Simulation summary

Al on Si's site with added H near the interface of SiO2 on the polar faces of 4H-SiC, 3.2 Å into the 4H-SiC from interface 1, the Si face, (0001), of 4H-SiC against SiO2 by DFT-HSE06 (remark: one site in one model; not checked against measurements) => H trapping energy relative to the H interstitial 7.0 Å into 4H-SiC (positive = bound), EF = EV of 4H-SiC 1.26 eV, energy gained by moving H from an interstitial site 7.0 Å into 4H-SiC to the bound site, EF at the gap centre of 4H-SiC 1.43 eV, H binding energy, interstitial reference 7.0 Å into the 4H-SiC (positive = bound), n-type limit with EF at the 4H-SiC CBM -1.25 eV